Calculated properties

Task: estimate the r²SCAN result for Pt on Ce's site in ceria (CeO2) [Fm-3m] (remark: the spin is unsure).
Answer: local moment on the Pt atom (charge +3, in its PAW sphere) 0.36 μB